DFT results

crystal & space group & functional & result \\
\hline
SrMnWO6 & P21/c, no. 14 & r2SCAN+U & atomic volume 12.0 A^3/atom \\
Co4(CN2)N3 (201) & P-4m2, no. 115 & r²SCAN & E_surf 1.11 J m-2 \\
Ti2RuO6 & P21/c, no. 14 & r2SCAN+U & rigidity modulus 106 GPa; Young's modulus E 276 GPa \\
Co6PdPt & Fm-3m & r²SCAN & largest atom-resolved magnetic moment 2.12 Bohr magnetons; spontaneous magnetization 1.52 T; magnitude of the spin polarization at the Fermi level 63 %; energy of the lowest non-ferromagnetic order relative to the ferromagnetic state 168 meV per magnetic atom \\
In12P10S3 & Cmc21, no. 36 & HSE06 & calculated bandgap 1.65 eV \\
Li2NbO3 (01-12) & R-3c, no. 167 & r²SCAN & E_surf 1.11 J m-2 \\
TiNb3VTe2Se6 & P63/mmc, no. 194 & PBEsol & atomic volume 20.4 A^3/atom \\
NaMn3AlO8 & P21, no. 4 & HSE06 & calculated bandgap 3.34 eV \\
Hf3SiC2 & P63/mmc & r²SCAN & rigidity modulus 137 GPa; Young's modulus E 332 GPa \\
Cd2Sb2O7 & P21, no. 4 & r²SCAN & mass density 6.96 g cm⁻³; formation energy ΔEcp relative to the most competing phases 119 meV per atom; atomization energy per atom 3.86 eV/atom \\
L10 NiPd & - & PBEsol & atomic volume 12.6 A^3/atom \\
Ta20Os7Au3 (010) & Amm2, no. 38 & r²SCAN & E_surf 2.92 J m-2 \\